a mean-field microkinetic model on optB88-vdW//rev-vdW-DF2 (worse than guessing on published processes) run on thermal ALD of NiAl on Al/Ni-terminated NiAl(110) from Ni(iPr-dad)2, then Al(N(CH3)2)3, then H2, doses: 10 Pa for 2 s then 100 Pa for 10 s then 100 Pa for 10 s, with 5 s purges, iPr-dad: 1,4-diisopropyl-1,4-diazabutadiene (remark: this model missed its lab check; the model has no sink for the precursor's carbon, so any that stays limits growth; no growth of NiAl, with solid AlN favoured; that may be false, as this functional puts deposition too far uphill) finished: net Al deposition per ALD cycle at 100 °C = 0.0068 atoms/nm², net Ni deposition per ALD cycle at 100 °C = 0.095 atoms/nm²